- amorphous SiO₂ surface with an OH density of 4.1 nm⁻², reaction O-H* + RuCp2 → O-Ru(C5H5)* + CpH (RuCp2 = bis(cyclopentadienyl)ruthenium) at a full inhibitor layer of trimethoxy(propyl)silane (bound by Si(nPr)(OMe)3 + H* → SiC5H13O2* + CH4O; 2.8 per nm²), slab cell with a surface area of 1.45 nm²: r²SCAN+rVV10 (remark: not checked against measurements; from a constrained structure, not a true saddle; one patch of a glass that a learned potential made; the slab has a lower form) ΔE_TS (vs. separated reactants) 5.03 eV, reaction barrier from the adsorbed state 5.54 eV, ΔE_TS, inhibited minus uninhibited surface, each at its best site 4.44 eV
- a-InGaZnO₄ (low density, 5.53 g/cc), O atom (neighbours Ga at 1.82 Å (which has 4 O), In at 2.13 Å (3 O), In at 2.20 Å (6 O); 2.95 Å from the defect) at an O vacancy holding one H (charge -1; as H on metal; the missing O was bonded to 2 In and 1 Zn; nearest metals Zn at 1.7 Å, In at 1.7 Å, In at 2.3 Å, Zn at 3.2 Å and In at 3.3 Å): DFT-r2SCAN (remark: not checked against measurements; a learned potential made the glass; metals trap two of the electrons, and in HSE06 such forms are almost never as stable as charge +1; without the cell's charged background, about 0.2 eV higher per unit of positive charge; with the core hole its sign may differ) initial-state O 1s core-level binding energy shift relative to the O average in the defect-free film -0.26 eV, initial-state ΔBE(O 1s) vs. the same atom without the defect -0.68 eV
- InGaZnO₄ (space group R3m) doped with 1.4×10²¹ cm⁻³ Si on 11.1% of the In sites, gallium and zinc occupying different crystal layers, neutral dopant superlattice, r2SCAN cell parameters of the undoped host, SOC excluded: LAK on r²SCAN geometries (remark: the same calculation in HSE06 missed its lab check) calculated ΔE_g (undoped host, same electron density, jellium background) 0.017 eV, optical bandgap increase of the undoped host with as many excess electrons in a homogeneous neutralizing background 1.343 eV, optical effective mass for the same electron doping modelled by a uniform neutralising background instead of dopants 0.465 mₑ, unscreened ħω_p (undoped host, same electron count, jellium background) 2.01 eV
- hcp Zn (P63/mmc), (10-11) top surface, current in that plane and perpendicular to [-12-10], single crystal with fully diffuse surfaces: r²SCAN + a Boltzmann size-effect model electrical resistivity as a 5 nm thin film at 295 K 16.3 μΩ-cm, electrical resistivity as a 10 nm thin film at 295 K 12.0 μΩ-cm, electrical resistivity as a 20 nm thin film at 295 K 9.67 μΩ-cm
- Hf(OEt)4 adsorbed on amorphous Si3N4 with 4.3 NH2 and 4.3 NH per nm², intact molecule, surface coverage 0.43 nm^-2: rev-vdW-DF2//r²SCAN+rVV10 (remark: not checked against measurements; one small patch, and a learned potential made the glass; counts from the monomer, though the vapour can be largely dimers; the surface is metastable, as it has a lower form) energy of adsorption, negative when adsorption is favorable -1.92 eV
- Ag(111) (clean surface), ordered monolayer of the thiol C2H6S (R-SH → RS* + ½ H2, R = ethyl), grafting density 3.97 molecules/nm², 2 per simulation cell: BEEF-vdW on rev-vdW-DF2 geometries (remark: not checked against measurements; without the metal adatoms that real thiolates bind) per-molecule reaction energy ΔE_r (from the uncoated surface and gaseous reactant, ΔE_r < 0 favorable) -0.42 eV
- amorphous indium gallium oxide (1:1 In:Ga) with one O replaced by F, at an O position whose bonds measured 1.84 and 1.86 Å to Ga and 2.08 Å to In before the defect was introduced: DD-PBE0 (remark: a learned potential made the glass; not checked against measurements; one site in one model; includes a lasting rearrangement of the glass) transition level (1+/1−) below E_c -0.88 eV
- SiH adsorbed on Ni-terminated δ-Ni2Si(100) (axes b < a < c): rev-vdW-DF2 net charge of the adsorbed species by Bader analysis 0.31 e, work function shift on adsorption at 1 adsorbate per 1.05 nm² -0.05 eV, highest harmonic wavenumber of the adsorbate 2124 cm-1
- InP (F4̄3m), Sb_In at the ISF on the (111) plane, in the q = 0 charge state: r²SCAN (VASP) (remark: not checked against measurements) ΔE_seg (site adjacent to the fault plane, nearest position, negative = segregation favored) -0.103 eV, change in the fault energy per 1% of sites (of the In sites, estimated for a dilute random solution) -1.8 mJ/m²
- reaction Ru(dmbd)(CO)3(g) + 6 NH3(g) → Ru(s) + 6 HCN(g) + 3 CO(g) + 11 H2(g), dmbd: 2,3-dimethylbutadiene: rev-vdW-DF2 (remark: this method missed its lab check, putting depositions too far uphill) electronic reaction energy ΔE_r 16.32 eV, ΔG_rxn (200 °C, each gas at 1 bar) 5.31 eV, ΔG_rxn (300 °C, each gas at 1 bar) 3.57 eV, ΔG_rxn (400 °C, each gas at 1 bar) 1.82 eV
- OH-covered Cu₂O(100) (5.6 bridging OH per nm²), a model for native Cu oxide, HfCl4 adsorbed on a full inhibitor layer of acetylacetone (enol) (bound by Hacac + OH* → C5H7O2* + H2O; 2.8 per nm²), slab cell with a surface area of 1.43 nm²: r²SCAN+rVV10 minimum Hf(molecule)–H(inhibitor) distance 3.19 Å, Δz of the precursor's Hf from the undisturbed layer's top heavy atom, positive above it 2.7 Å, adsorbate net charge from Bader analysis 0.00 e
- gas-phase DEA reaction CFCl₂ + e⁻ → CCl₂⁻ + F: B2GP-PLYP-D3(BJ)//ωB97X-D3(BJ) (remark: not checked against measurements) thermodynamic energy threshold E_thr at 0 K 2.57 eV
- elementary step MoI₂* → MoI* + I* on O-covered Mo(110) with 6.2 preadsorbed O atoms per nm², lateral cell area: 1.12 nm²: RPBE//rev-vdW-DF2 (remark: this method puts whole depositions too far uphill; the layer rearranges into a higher form than its reference, and a lower one may exist) ΔE of reaction with adsorbates at infinite separation 0.45 eV
- gaseous Ta(NEtMe)2⁻, anion of: bis(ethylmethylamido)tantalum: ωB97M-V//ωB97X-D3(BJ) (remark: a ground state's spin is unsure) GS spin multiplicity 3
- Ir (Fm3̄m), Ti dissolved: DFT-r2SCAN (remark: this method missed its lab check on differences between solutes; this route is in doubt) activation energy for vacancy-mediated diffusion at equilibrium, referenced to the most stable site 4.42 eV
- antipolar orthorhombic (Pbca) ZrO₂ doped with 6.25 cat.% Ti, ε_xx = ε_yy = -1% referred to the polar phase's (111) plane, this phase's own lowest-energy orientation, one SQS realization, Zr₃₀Ti₂O₆₄: r²SCAN+rVV10 Bader charge of Ti (average) 2.36 e, Bader charge of Zr (average) 2.69 e, Bader charge of O (average) -1.33 e
- ScCl3 adsorbed on Al/Sc-terminated Al3Sc(111): detailed balance with unit sticking on r²SCAN+rVV10//rev-vdW-DF2 (remark: the same calculation in rev-vdW-DF2 missed its lab check on binding energies) base-10 logarithm of the desorption rate constant in s⁻¹ at 200 °C -14.9, base-10 logarithm of the desorption rate constant in s⁻¹ at 300 °C -9.3, base-10 logarithm of the desorption rate constant in s⁻¹ at 400 °C -5.4
- gaseous MoO: ωB97M-V//PBE0-D3(BJ) multiplicity of the most stable spin state 5
- WSi₂, (110) surface plane, C11b structure, unreconstructed: RPBE on rescaled PBEsol geometries (remark: not checked against measurements) surface energy σ 2.1 J/m²
- gas-phase reaction MoOCl4 + Si(NH2)(OSiH3)3 → MoO(NH2)Cl3 + SiCl(OSiH3)3, second reactant: a molecular model of an amino group on oxide; surface modeled: silicon oxynitride: transition-state theory with Eckart tunneling on PW6B95-D3(BJ)//ωB97X-D3(BJ) (remark: not checked against measurements) log₁₀ of the rate coefficient in cm³ molecule⁻¹ s⁻¹ at 100 °C in the high-pressure limit -20.4, log₁₀ of the rate coefficient in cm³ molecule⁻¹ s⁻¹ at 200 °C in the high-pressure limit -19.9, log₁₀ of the rate coefficient in cm³ molecule⁻¹ s⁻¹ at 300 °C in the high-pressure limit -19.5, log₁₀ of the rate coefficient in cm³ molecule⁻¹ s⁻¹ at 400 °C in the high-pressure limit -19.2
- monoclinic ZrO₂ (P2₁/c), interstitial hydrogen atom next to a fluorine-for-oxygen substitution, lowest-energy structure taken separately for each charge: DFT-HSE06 (remark: not checked against measurements) lowest principal elastic dipole moment at charge 0 (positive sign: defect expands the lattice) -1.8 eV, middle principal value of the elastic dipole tensor P_ij at q = 0 (positive = expands the crystal) 0.9 eV, highest principal component of the elastic dipole tensor, P_max (charge state 0, positive for expansion of the host) 6.2 eV
- AlMe3 adsorbed on W(110), with half a layer of O in threefold hollows (2×1), intact molecule, surface coverage 0.88 nm^-2: r²SCAN+rVV10 (remark: not checked against measurements; counts from the monomer, though the vapour can be largely dimers; at best metastable, as a reacted form is lower in r2SCAN+rVV10) energy of adsorption, negative when adsorption is favorable -1.35 eV
- single gas-phase pair of neutral O and Cs atoms, lowest-energy electronic solution found, head-on encounter, energy as E_CM: scalar-relativistic r²SCAN (remark: not checked against measurements) minimum interatomic separation R_min in a collision at 1 eV 1.563 Å, minimum interatomic separation R_min in a collision at 3 eV 1.487 Å, minimum interatomic separation R_min in a collision at 10 eV 1.338 Å, minimum interatomic separation R_min in a collision at 30 eV 1.158 Å, minimum interatomic separation R_min in a collision at 100 eV 0.932 Å, minimum interatomic separation R_min in a collision at 300 eV 0.702 Å
- Y-substituted GaN in the layered hexagonal phase, kept flat, with Y at 41.7% cation-site occupancy, zero external stress, random alloy modelled by one Ga₂₈Y₂₀N₄₈ SQS: DFT-PBEsol (remark: not checked against measurements) energy relative to the wurtzite-type (B4) structure 159.7 meV per formula unit
- 4-atom Cu cluster on TiN(111), with a full layer of O in the places of the next N, and H on one O in three, lowest-lying isomer found, unreacted with the support: DFT-PBEsol (remark: the same calculation in r2SCAN+rVV10 missed its lab check; the intact adatom is only metastable; an idealized termination) −E_form per atom of the adsorbed cluster, relative to isolated adatoms (positive = stable) 1.08 eV, energy to remove one atom from the cluster as an isolated adatom 1.21 eV
- Si dangling bond (backed by two Ge and one O) with added H near the interface of HfO2/SiO2 on Si0.75Ge0.25(001) strained to Si, 0.4 Å into the Si₀.₇₅Ge₀.₂₅ from interface 4, lower (001) face of Si₀.₇₅Ge₀.₂₅ against SiO₂: DFT-r2SCAN (remark: one site in one model; a lower structure may be missing; the same calculation in HSE06 missed its lab check) binding energy (positive if bound) relative to interstitial H 6.6 Å into the Si0.75Ge0.25 (Fermi level at the VBM of Si0.75Ge0.25) 2.57 eV, binding energy (positive if bound) relative to interstitial H 6.6 Å into the Si0.75Ge0.25 (Fermi level at mid-gap of Si0.75Ge0.25) 2.85 eV, binding energy (positive if bound) relative to interstitial H 6.6 Å into the Si0.75Ge0.25 (Fermi level at the CBM of Si0.75Ge0.25) 2.50 eV
- rutile GeO₂ (P4₂/mnm), interstitial hydrogen atom next to a missing germanium atom, Q = -2, S = 1/2, point group ~Cs: PBEsol on HSE06 geometries total germanium spin population -0.02 electrons, total hydrogen spin population 0.00 electrons, total oxygen spin population 1.02 electrons
- amorphous In-Ga-O with In:Ga = 3:1, O atom (bonded to 3 In; 2.57 Å from the defect) at interstitial H (charge -1; as a hydroxyl; nearest metals In at 2.6 Å, In at 2.8 Å, In at 2.8 Å, In at 2.9 Å and Ga at 3.0 Å): DFT-r2SCAN (remark: not checked against measurements; a learned potential made the glass; the structure isn't a minimum in HSE06; it may ionize in a larger cell; metals trap two of the electrons, and in HSE06 such forms are almost never as stable as charge +1; includes a lasting rearrangement of the glass; without the cell's charged background, about 0.2 eV higher per unit of positive charge; with the core hole its sign may differ) initial-state O 1s core-level binding energy shift relative to the O average in the defect-free film 0.06 eV, initial-state ΔBE(O 1s) vs. the same atom without the defect 0.27 eV
- rutile TiO2 with 1 Sc for Ti and 1 Ta for Ti in 16 formula units, lowest arrangement found, stress-free, space group Fmm2, the ideal rutile cell's axes a ≤ b: DFT (LDA) (remark: the same calculation in r2SCAN+rVV10 missed its lab check; functionals disagree on how polar it is; undoped rutile TiO2 comes out much too soft) soft-mode frequency (E ∥ a) 45 cm-1, frequency of the soft mode polarized along b 45 cm-1, frequency of the soft mode polarized along c 38 cm-1, soft-mode share of the a-axis lattice permittivity 0.31, soft-mode share of the b-axis lattice permittivity 0.31, soft-mode dielectric strength normalised to the sum over all polar phonons (E ∥ c) 0.77
- ZnTe (F4̄3m), (111) CTB, twinned by rotation, not reflection, both in-plane axes shortened by 2%: HSE06 on r²SCAN geometries −eΔφ across the fault, going toward the cation face (φ = electrostatic potential) -0.010 eV
- gas-phase reaction Fe(Me-amd)2 → Fe(Me-amd) + Me-amd, Me-amd: N,N'-dimethylacetamidinato: a collision-limit estimate on PBE0-D3(BJ) (remark: not checked against measurements; a ground state's spin is unsure) log10 k_∞ (s⁻¹), upper bound, 200 °C -23.0, log10 k_∞ (s⁻¹), upper bound, 300 °C -15.6, log10 k_∞ (s⁻¹), upper bound, 400 °C -10.3
- GaPd₂Sc (Fm3̄m), r2SCAN lattice parameters and atomic positions: DFT-PBEsol (remark: the lattice has imaginary phonons at 295 K in one or more functionals) G/A (ballistic) across (001) 0.712 ×10¹⁵ S/m², G/A (ballistic) across (110) 0.789 ×10¹⁵ S/m², G/A (ballistic) across (111) 0.843 ×10¹⁵ S/m²